DFT results

| Formula | Space group | System | Method | Remark | Result |
|---|---|---|---|---|---|
| β-Ga2O3 | C2/m | Be on Ga's site next to S on O's site, in its lowest form at each charge | hybrid DFT (HSE06) | its two charges lie on unlike sites or axes; not checked against measurements | (+3/+1) charge transition level above the VBM at -1.5% hydrostatic volume change 1.729 eV; (+3/+1) charge transition level above the VBM at +1.5% hydrostatic volume change 1.885 eV; CTL (+3/+1) referenced to the valence band edge, -2% in-plane biaxial strain on (001) 1.769 eV; CTL (+3/+1) referenced to the valence band edge, +2% in-plane biaxial strain on (001) 1.764 eV; thermodynamic transition level ε(+3/+1) relative to the valence band maximum, uniaxial stress along [100] giving -1% strain 1.825 eV; thermodynamic transition level ε(+3/+1) relative to the valence band maximum, uniaxial stress along [100] giving +1% strain 1.788 eV |
| corundum (Al2O3) | - | vacancy–zinc defect pair (v_{O}–Zn_{Al}), in its lowest form at each charge | hybrid DFT (HSE06) | the supercell may bias an open shell's anisotropy; not checked against measurements | (+1/0) charge transition level above the VBM at -1.5% hydrostatic volume change 3.730 eV; (+1/0) charge transition level above the VBM at +1.5% hydrostatic volume change 3.847 eV; CTL (+1/0) referenced to the valence band edge, -2% in-plane biaxial strain on (001) 3.604 eV; CTL (+1/0) referenced to the valence band edge, +2% in-plane biaxial strain on (001) 3.773 eV; Fermi level above EV at which the stable charge state changes between +1 and 0, for the lowest-energy defect orientation at -1% strain under uniaxial stress along [100] 3.762 eV; Fermi level above EV at which the stable charge state changes between +1 and 0, for the lowest-energy defect orientation at +1% strain under uniaxial stress along [100] 3.782 eV |
| 4H-SiC | P63mc | P on Si's site next to interstitial N, in its lowest form at each charge | hybrid DFT (HSE06) | its two charges lie on unlike sites or axes; not checked against measurements | (+1/0) charge transition level above the VBM at -1.5% hydrostatic volume change 1.449 eV; (+1/0) charge transition level above the VBM at +1.5% hydrostatic volume change 1.475 eV; CTL (+1/0) referenced to the valence band edge, -2% in-plane biaxial strain on (001) 1.544 eV; CTL (+1/0) referenced to the valence band edge, +2% in-plane biaxial strain on (001) 1.226 eV; Fermi level above EV at which the stable charge state changes between +1 and 0, for the lowest-energy defect orientation at -1% strain under uniaxial stress along [100] 1.371 eV; Fermi level above EV at which the stable charge state changes between +1 and 0, for the lowest-energy defect orientation at +1% strain under uniaxial stress along [100] 1.384 eV |
| wurtzite AlN | P63mc | Ga on Al's site next to interstitial N, in its lowest form at each charge | hybrid DFT (HSE06) | not checked against measurements | (+2/+1) charge transition level above the VBM at -1.5% hydrostatic volume change 0.646 eV; (+2/+1) charge transition level above the VBM at +1.5% hydrostatic volume change 0.682 eV; CTL (+2/+1) referenced to the valence band edge, -2% in-plane biaxial strain on (001) 0.899 eV; CTL (+2/+1) referenced to the valence band edge, +2% in-plane biaxial strain on (001) 0.464 eV; Fermi level above EV at which the stable charge state changes between +2 and +1, for the lowest-energy defect orientation at -1% strain under uniaxial stress along [100] 0.675 eV; Fermi level above EV at which the stable charge state changes between +2 and +1, for the lowest-energy defect orientation at +1% strain under uniaxial stress along [100] 0.610 eV |
| ZrSiO4 | I4_1/amd, No. 141 | nitrogen–nitrogen defect pair (N_{O}–N_{O}), in its lowest form at each charge | hybrid DFT (HSE06) | the pair may not be bound; its two charges lie on unlike sites or axes; not checked against measurements | (0/-2) charge transition level above the VBM at -1.5% hydrostatic volume change 3.450 eV; (0/-2) charge transition level above the VBM at +1.5% hydrostatic volume change 3.325 eV; CTL (0/-2) referenced to the valence band edge, -2% in-plane biaxial strain on (001) 3.527 eV; CTL (0/-2) referenced to the valence band edge, +2% in-plane biaxial strain on (001) 3.260 eV; Fermi level above EV at which the stable charge state changes between 0 and -2, for the lowest-energy defect orientation at -1% strain under uniaxial stress along [100] 3.431 eV; Fermi level above EV at which the stable charge state changes between 0 and -2, for the lowest-energy defect orientation at +1% strain under uniaxial stress along [100] 3.367 eV |
| α-quartz SiO2 | P3221 | Ga on Si's site next to interstitial K, in its lowest form at each charge | hybrid DFT (HSE06) | the supercell may bias an open shell's anisotropy; depends on the cell's size; not checked against measurements | (+1/0) charge transition level above the VBM at -1.5% hydrostatic volume change 0.627 eV; (+1/0) charge transition level above the VBM at +1.5% hydrostatic volume change 0.589 eV; CTL (+1/0) referenced to the valence band edge, -2% in-plane biaxial strain on (001) 0.646 eV; CTL (+1/0) referenced to the valence band edge, +2% in-plane biaxial strain on (001) 0.550 eV; Fermi level above EV at which the stable charge state changes between +1 and 0, for the lowest-energy defect orientation at -1% strain under uniaxial stress along [100] 0.643 eV; Fermi level above EV at which the stable charge state changes between +1 and 0, for the lowest-energy defect orientation at +1% strain under uniaxial stress along [100] 0.583 eV |
| HfZrO4 | Pc, No. 7 | yttrium–carbon defect pair (Y_{Zr}–C_{O}), an ordered alloy, in its lowest form at each charge | hybrid DFT (HSE06) | the supercell may bias an open shell's anisotropy; its two charges lie on unlike sites or axes; not checked against measurements | (+2/+1) charge transition level above the VBM at -1.5% hydrostatic volume change 2.945 eV; (+2/+1) charge transition level above the VBM at +1.5% hydrostatic volume change 3.057 eV; CTL (+2/+1) referenced to the valence band edge, -2% in-plane biaxial strain on (001) 2.993 eV; CTL (+2/+1) referenced to the valence band edge, +2% in-plane biaxial strain on (001) 3.022 eV; thermodynamic transition level ε(+2/+1) relative to the valence band maximum, uniaxial stress along [100] giving -1% strain 2.938 eV; thermodynamic transition level ε(+2/+1) relative to the valence band maximum, uniaxial stress along [100] giving +1% strain 3.062 eV |
| monoclinic HfO2 | - | sulfur–magnesium defect pair (S_{O}–Mg_{Hf}), in its lowest form at each charge | hybrid DFT (HSE06) | its two charges lie on unlike sites or axes; not checked against measurements | (0/-2) charge transition level above the VBM at -1.5% hydrostatic volume change 2.612 eV; (0/-2) charge transition level above the VBM at +1.5% hydrostatic volume change 2.623 eV; CTL (0/-2) referenced to the valence band edge, -2% in-plane biaxial strain on (001) 2.774 eV; CTL (0/-2) referenced to the valence band edge, +2% in-plane biaxial strain on (001) 2.539 eV; thermodynamic transition level ε(0/-2) relative to the valence band maximum, uniaxial stress along [100] giving +1% strain 2.643 eV |
| diamond cubic Si | Fd-3m, No. 227 | antimony–platinum defect pair (Sb_{Si}–Pt_{Si}), in its lowest form at each charge | hybrid DFT (HSE06) | the spin is unsure | (0/-1) charge transition level above the VBM at -1.5% hydrostatic volume change 0.928 eV; (0/-1) charge transition level above the VBM at +1.5% hydrostatic volume change 0.929 eV; (0/-1) transition level above the valence band maximum under -2% biaxial (001) in-plane strain, for the lowest-energy orientation 0.863 eV; (0/-1) transition level above the valence band maximum under +2% biaxial (001) in-plane strain, for the lowest-energy orientation 0.680 eV; Fermi level above EV at which the stable charge state changes between 0 and -1, for the lowest-energy defect orientation at -1% strain under uniaxial stress along [110] 0.852 eV; Fermi level above EV at which the stable charge state changes between 0 and -1, for the lowest-energy defect orientation at +1% strain under uniaxial stress along [110] 0.888 eV |
| hexagonal GaN | - | gallium–phosphorus defect pair (Ga_{i}–P_{N}), in its lowest form at each charge | hybrid DFT (HSE06) | not checked against measurements | (+3/+1) charge transition level above the VBM at -1.5% hydrostatic volume change 2.050 eV; (+3/+1) charge transition level above the VBM at +1.5% hydrostatic volume change 1.973 eV; CTL (+3/+1) referenced to the valence band edge, -2% in-plane biaxial strain on (001) 1.780 eV; CTL (+3/+1) referenced to the valence band edge, +2% in-plane biaxial strain on (001) 2.054 eV; Fermi level above EV at which the stable charge state changes between +3 and +1, for the lowest-energy defect orientation at -1% strain under uniaxial stress along [100] 1.913 eV; Fermi level above EV at which the stable charge state changes between +3 and +1, for the lowest-energy defect orientation at +1% strain under uniaxial stress along [100] 1.985 eV |
| hexagonal GeO2 | - | magnesium at the germanium position (Mg_{Ge}), in its lowest form at each charge | hybrid DFT (HSE06) | the supercell may bias an open shell's anisotropy; not checked against measurements | (-1/-2) charge transition level above the VBM at -1.5% hydrostatic volume change 2.828 eV; (-1/-2) charge transition level above the VBM at +1.5% hydrostatic volume change 2.830 eV; CTL (-1/-2) referenced to the valence band edge, -2% in-plane biaxial strain on (001) 2.779 eV; CTL (-1/-2) referenced to the valence band edge, +2% in-plane biaxial strain on (001) 2.837 eV; Fermi level above EV at which the stable charge state changes between -1 and -2, for the lowest-energy defect orientation at -1% strain under uniaxial stress along [100] 2.834 eV; Fermi level above EV at which the stable charge state changes between -1 and -2, for the lowest-energy defect orientation at +1% strain under uniaxial stress along [100] 2.835 eV |